Calculated properties

tetragonal SrNi<sub>6</sub>P<sub>2</sub> (P4/mmm), neutral Ni<sub>i</sub> center, 36-atom simulation cell, with respect to the elemental phases by MACE-MPA-0 (machine-learned potential) => formation energy 1.32 eV
tetragonal CaNiGe(100) (P4/nmm), 8.3 Å thick film by DFT (PBEsol) => density of states N(E) averaged over approximately E<sub>F</sub> ± 0.2 eV 0.677 states/eV per atom
γ-Ti<sub>3</sub>O<sub>5</sub> (C2/c), Cr<sub>Ti</sub> center (site 2 of 2), 1 in every 12 substituted by hybrid DFT (HSE06) => net μ<sub>spin</sub> per cell 0.000 μB, largest atomic spin magnetic moment 2.569 μB
monoclinic Hg<sub>6</sub>SSe<sub>5</sub> (C2), Sb<sub>Se</sub> center (site 2 of 3), 1 in every 15 substituted by PET-OMat-S+D3(BJ) (machine-learned potential) => substitutional energy 1.04 eV
monoclinic ZnTiSiO<sub>5</sub> (Cc), Sb<sub>Si</sub> center, 1 in every 4 substituted by DFT (r2SCAN) => net μ<sub>spin</sub> per cell 1 μB, largest atomic spin magnetic moment 0.161 μB
orthorhombic Y<sub>2</sub>Ni<sub>3</sub>(110) (Cmce), 8.8 Å thick film by DFT (PBEsol) => work function φ 3.46 eV
hexagonal CoGa<sub>2</sub>Al<sub>6</sub>(10-10) (P-62m), 5.9 Å thick film by DFT (r2SCAN) => surface energy per unit area 0.97 J/m2
monoclinic Pb<sub>3</sub>S<sub>2</sub>Se(010) (P2<sub>1</sub>/m), 12.0 Å thick film by DFT (PBEsol) => surface energy per unit area 0.20 J/m2
rhombohedral Sc<sub>3</sub>Zr<sub>2</sub>N<sub>4</sub>(10-11) (R-3m), 8.3 Å thick film by r2SCAN+SOC => calculated electronic band gap 0.00 eV
RbLi2AcBiSb (C2/m) by DFT (PBEsol) => compression modulus 24 GPa
monoclinic Ga<sub>2</sub>AlAs<sub>3</sub>(010) (Cc), 3.5 Å thick film by DFT-LDA => calculated electronic band gap 1.90 eV
rock-salt InSe, W<sub>In</sub> center, 1 in every 16 substituted by DFT-LDA (remark: doubtful: it includes the strain energy of another functional's geometry) => substitutional energy 1.50 eV
trigonal MnPd<sub>2</sub>O<sub>6</sub> (P-31m), two-dimensional structure, 2 layers thick by HSE12 => electron band mass 0.82 m₀
monoclinic La<sub>3</sub>In<sub>2</sub>Ga<sub>2</sub>(010) (C2/m), 4.1 Å thick film by HSE12 (remark: doubtful: it includes the strain energy of another functional's geometry) => surface energy per unit area 0.98 J/m2
orthorhombic B<sub>2</sub>NP(110) (Pmc2<sub>1</sub>), 7.5 Å thick film by HSE12 => calculated min. direct gap 2.664 eV
Zn2WCu12 (C2/m) by DFT (r2SCAN) => V/N 12.2 Å^3/atom
BaCaAsF (P4/nmm), (101) surface, 8.4 Å film by DFT (r2SCAN) (remark: doubtful: the cells may differ in a second way, such as a distortion that only some of them made, so their differences needn't come from the stated change) => electron affinity 1.76 eV
HfTiSnS6 (Cm), ultrathin sheet, 1 layer by r2SCAN+D3(BJ) => direction-averaged hole mass m<sub>h</sub> (harmonic mean) 0.394 m₀
triclinic Zr<sub>2</sub>IrP (P-1), Nb<sub>Zr</sub> center (next to 3 Ir and 4 P), 1 in every 16 substituted by hybrid DFT (HSE06) => substitutional energy 0.96 eV
tetragonal Sc<sub>3</sub>Zr(110) (P4/mmm), 6.8 Å thick film by DFT (r2SCAN) => calculated electronic band gap 0.00 eV
AgInSe2, (11-20) film, about 9 Å thick (on the ordered crystal's own axes) by HISS => calculated min. direct gap 1.796 eV
orthorhombic Ra<sub>2</sub>MgSb<sub>2</sub> (Ibam), Ba<sub>Ra</sub> center, 1 in every 12 substituted by AK13 => calculated largest energy gap near the Fermi level 2.076 eV, calculated energy of the lowest unoccupied state relative to the highest occupied state 2.076 eV
tetragonal CoPt<sub>3</sub> (I4/mmm), Fe<sub>Co</sub> center, 1 in every 8 substituted by DFT (PBEsol) => substitutional energy -0.42 eV
hexagonal Zn<sub>3</sub>S<sub>2</sub>Te(10-10) (P6<sub>3</sub>mc), 3.4 Å thick film by hybrid DFT (HSE06) => electron affinity 3.31 eV